Formula  Symmetry  Case  Theory  Result
SnSbTe3  P21/m, monoclinic  P_Sb defect, site fraction 1/8  r2SCAN+rVV10  unit-cell parameter a 7.252 angstrom; length of lattice vector b 4.219 angstrom; cell parameter along the c axis 10.50 angstrom; average distance from the dopant site to its 6 nearest neighbors 2.951 angstrom; volumetric strain based on volume per atom -0.997 %
Ti-Ni compound Ti3Ni13  P-6m2, hexagonal  Fe_Ni defect (next to 8 Ni and 4 Ti), site fraction 1/39  PBEsol  unit-cell parameter a 5.004 angstrom; cell parameter along the c axis 8.169 angstrom; average distance from the dopant site to its 12 nearest neighbors 2.508 angstrom; volumetric strain based on volume per atom 0.159 %
tantalum molybdenum nitride Ta2MoN3  P-62m, hexagonal  -  r²SCAN  unit-cell parameter a 5.173 angstrom; cell parameter along the c axis 2.893 angstrom; ρ 12.38 g/cm³; average nearest-neighbor distance ⟨d_NN⟩ 2.060 angstrom; shortest interatomic contact 2.012 angstrom
Ca-Au-In compound CaAu2In  Fm-3m, cubic  -  r²SCAN  unit-cell parameter a 6.986 angstrom
copper gallium aluminum oxide Cu4Ga3AlO8  P2/m, monoclinic  -  r²SCAN  unit-cell parameter a 5.090 angstrom; length of lattice vector b 2.935 angstrom; cell parameter along the c axis 11.40 angstrom
Ba-Mg compound Ba6Mg7  R-3m, rhombohedral  Pb_Mg defect (3-fold site), site fraction 1/14  r²SCAN  unit-cell parameter a 6.859 angstrom; cell parameter along the c axis 37.63 angstrom; average distance from the dopant site to its 3 nearest neighbors 3.259 angstrom; volumetric strain based on volume per atom -0.800 %
Ti-Pd compound Ti5Pd  P4/mmm, tetragonal  -  r²SCAN  unit-cell parameter a 2.918 angstrom; cell parameter along the c axis 11.77 angstrom; ρ 5.731 g/cm³; average nearest-neighbor distance ⟨d_NN⟩ 2.819 angstrom; shortest interatomic contact 2.771 angstrom
Ga3AlP2As2  Cmm2, orthorhombic  Ge_P defect, site fraction 1/8  r²SCAN  unit-cell parameter a 7.896 angstrom; length of lattice vector b 7.889 angstrom; cell parameter along the c axis 5.575 angstrom; average distance from the dopant site to its 4 nearest neighbors 2.424 angstrom; volumetric strain based on volume per atom 0.860 %
In3AlAs2Sb2  Cm, monoclinic  Ge_Sb defect (site 1 of 4), site fraction 1/8  r²SCAN  unit-cell parameter a 28.88 angstrom; length of lattice vector b 4.349 angstrom; cell parameter along the c axis 7.632 angstrom; average distance from the dopant site to its 4 nearest neighbors 2.596 angstrom; volumetric strain based on volume per atom -1.373 %
MgGeSn2O6  R3  -  r²SCAN  unit-cell parameter a 5.393 angstrom; cell parameter along the c axis 14.60 angstrom
Ti-Pd-Zn compound TiPd2Zn  I4/mmm, tetragonal  Nb_Ti defect, site fraction 1/8  r²SCAN  unit-cell parameter a 3.954 angstrom; cell parameter along the c axis 7.479 angstrom; average distance from the dopant site to its 12 nearest neighbors 2.761 angstrom; volumetric strain based on volume per atom 0.570 %
C15 CaPd2  -  Na_Ca defect, with 12.5% sodium  r²SCAN  unit-cell parameter a 7.661 angstrom; average distance from the dopant site to its 16 nearest neighbors 3.197 angstrom; volumetric strain based on volume per atom -0.734 %